First-principles data

DFT (LDA) predicts that intermetallic La3Zn2 (space group I4/mmm, tetragonal) has a formation energy of -0.22 eV atom⁻¹. r2SCAN+rVV10 gives intermetallic MoPt4 (space group I4/m, tetragonal) a formation energy of -0.28 eV atom⁻¹. DFT-PBEsol predicts that aluminum scandium oxide (AlScO3) (space group P21/m, monoclinic) has a formation energy of -3.26 eV atom⁻¹. SevenNet-l3i5 (machine-learned potential) predicts that GaPbS (space group R-3m) (remark: doubtful: it includes the strain energy of another functional's geometry) has a formation energy of -0.31 eV atom⁻¹. revTPSS predicts that calcium scandium boride (CaScB4) (space group P6/mmm, hexagonal) has a formation energy of -0.53 eV atom⁻¹. r2SCAN+rVV10+SOC gives Zr2SnSe5Te (space group Cm) a formation energy of -1.09 eV atom⁻¹. DFT-PBEsol predicts that lead aluminum zirconium oxide (PbAl2ZrO6) (space group P-3m1, trigonal) has a formation energy of -2.61 eV atom⁻¹. DFT (LDA) predicts that TiPtS3Te (space group P3m1, trigonal) has a formation energy of -0.86 eV atom⁻¹. MS-PBEl predicts that intermetallic ScPtSn (space group F-43m, cubic) has a formation energy of -1.09 eV atom⁻¹. r2SCAN+SOC gives intermetallic Hf6Sc2In (space group Immm, orthorhombic) (remark: doubtful: it includes the strain energy of another functional's geometry) a formation energy of -0.05 eV atom⁻¹. DFT-PBEsol predicts that Cd2SnPbSb4 (space group I-4) has a formation energy of 0.06 eV atom⁻¹. DFT-PBEsol gives intermetallic Mg2ZrCu (space group P4/mmm, tetragonal) a formation energy of 0.01 eV atom⁻¹. GAM gives intermetallic Sc3ZnGa2 (space group P4/mmm, tetragonal) a formation energy of -0.52 eV atom⁻¹. DFT-HSE06 gives lutetium copper germanide (LuCuGe) (space group P63mc, hexagonal) a formation energy of -0.73 eV atom⁻¹. r2SCAN+D3(BJ)-ATM gives Ba3BrCl5 (space group Amm2) a formation energy of -2.95 eV atom⁻¹. DFT-PBEsol gives BaCu2Si (space group P63/mmc) a formation energy of -0.29 eV atom⁻¹. optPBE-vdW gives In4N2PAs (space group Cm, monoclinic) a formation energy of 0.10 eV atom⁻¹. AM05 predicts that LaSF (space group P4/nmm) has a formation energy of -3.16 eV atom⁻¹. MS2 predicts that potassium strontium phosphide (KSrP) (space group F-43m, cubic) has a formation energy of -0.74 eV atom⁻¹. DFT-r2SCAN gives yttrium silicide (Y2Si) (space group Cmcm, orthorhombic) a formation energy of -0.64 eV atom⁻¹. MACE-MPA-0 (machine-learned potential) predicts that lithium strontium arsenide (Li4SrAs2) (space group R-3m, rhombohedral) has a formation energy of -0.85 eV atom⁻¹. rMS-RPBEl gives scandium telluride (Sc2Te) (space group P63/mmc, hexagonal) a formation energy of -0.66 eV atom⁻¹. DFT (LDA) gives Ba2CdO3 (space group C2/c) (remark: doubtful: it includes the strain energy of another functional's geometry) a formation energy of -2.31 eV atom⁻¹. DFT-r2SCAN predicts that intermetallic SrIr3Ga2 (space group P6/mmm, hexagonal) has a formation energy of -0.55 eV atom⁻¹.